First-principles data

crystal, symmetry, system, theory, remark, result, experimental value
tetragonal InGa₂AsSb₂, I-4m2, -, GGA-PBEsol, -, formation energy -0.12 eV per atom, -
CdZnO2, P3m1, on the lattice of MgZnO2, MACE-MPA-0 (machine-learned potential), -, stiffness matrix element C11 218.3 GPa; stiffness matrix element C12 214.3 GPa; stiffness matrix element C13 207.8 GPa; stiffness matrix element C33 253.7 GPa; stiffness matrix element C44 -8.57 GPa, -
monoclinic sodium zinc orthosilicate, Pc, -, revPBE, -, me* 0.43 m0, -
monoclinic ZrSi₂O₆, C2, -, PET-OMAD-S (machine-learned potential), -, mean atomic volume 15.7 Å^3/atom, -
Na4NCl, P-6m2, -, r²SCAN, doubtful: it includes the strain energy of another functional's geometry, formation energy -0.37 eV per atom, -
trigonal VPtSSe₃, P3m1, -, r²SCAN+D3(BJ)-ATM, -, magnetization M 0.21 μB per atom, -
monoclinic YInAs₄Al₂N₈, Cm, -, GGA-PBE, -, computed band gap Eg 0.00 eV, -
cubic IrPt, Pm-3m, -, GGA-PBEsol, -, electronic density of states near the Fermi level (within about 0.2 eV) 1.507 states/eV per atom; average band velocity magnitude at EF 3.592 10⁵ m/s, -
orthorhombic ordered Sn₀.₅Ge₀.₅Se, Cmc2₁, -, rev-vdW-DF2, -, computed band gap Eg 0.22 eV, -
rhombohedral In₅Ga₂Sb₇, R3m, -, MACE-MPA-0 (machine-learned potential), -, lowest q = 0 optical phonon frequency ν_opt (minus sign if imaginary) 19.88 cm-1, -
InAl2P2N, P3m1, -, GGA-PBEsol, -, density ρ 3.669 g/cm3; ⟨dNN⟩ 2.248 angstrom; a-axis lattice constant 3.691 angstrom; lattice parameter c 9.386 angstrom; average N-site bond length (4 nearest neighbors) 2.177 angstrom, -
tetragonal RuNbN₂, P4/mmm, at 9 GPa, GGA-PBE, -, mean atomic volume 10.1 Å^3/atom, -
orthorhombic Sn₂BiTaO₆, Pmm2, -, r²SCAN+rVV10, doubtful, directionally averaged hole effective mass (harmonic mean) 0.942 m0, -
monoclinic Mn₂SnMoO₇, Cm, -2% biaxial strain in the (001) plane, DFT-LDA, -, maximum local spin moment 4.172 μB; E_strain 6.199 meV atom⁻¹; mean in-plane stress (negative in compression) -3.422 GPa, -
6H-carborundum, -, -, GW (G₀W₀@PBE), -, computed smallest direct gap 4.056 eV, "SiC (cubic, F-43m): smallest direct gap = 6.0 eV (300 K)"
hexagonal Mg₂PtCd, P6₃/mmc, -, PET-OMAD-S (machine-learned potential), -, formation energy -0.45 eV per atom, -
tetragonal CdSnO₂, P4mm, -, PBE+D3(BJ), -, formation energy -1.01 eV per atom, -
InGaO3, I4/mcm, at 7.5 GPa, r²SCAN, -, directionally averaged hole effective mass (harmonic mean) 0.892 m0, -
monoclinic Sc₂In₂BN₅, Cm, -, GGA-PBE, -, me* 0.25 m0, -
rhombohedral ordered ScGa₀.₅Al₀.₅O₃, R3, -3% biaxial strain in the (0001) plane, GGA-PBEsol, doubtful, directionally averaged hole effective mass (harmonic mean) 4.133 m0, -
beta-quartz silicon(IV) oxide, -, -2% biaxial strain in the (0001) plane, GLLB-SC, -, me* 0.56 m0, "SiO2 (amorphous): electron mass = 0.5 m_e (film, tunnelling effective mass, thermally grown thin oxide, Fowler-Nordheim tunnelling)"
antifluorite dimagnesium germanide, -, -, PET-OMat-S (machine-learned potential), -, formation energy -0.27 eV per atom, formation enthalpy = -27.53 kcal/mol (298 K)
Ge5C, P-62m, -, DFT-LDA, -, formation energy 0.29 eV per atom, -
tetragonal CeTi₂Ge₂Sb, P4mm, -, GGA-PBE, doubtful, electronic density of states near the Fermi level (within about 0.2 eV) 1.991 states/eV per atom, -